Simulation summary

Q: What does PBE give for In4PAs2Sb [Amm2] (remark: doubtful)?
A: The shear modulus (Hill average) is 23.94 GPa, the Young's modulus (Hill average) is 61.30 GPa, the Poisson's ratio (Hill average) is 0.281, the Vickers hardness (empirical estimate) is 3.614 GPa, the longitudinal speed of sound in a polycrystal is 3.888 km/s and the transverse speed of sound in a polycrystal is 2.147 km/s.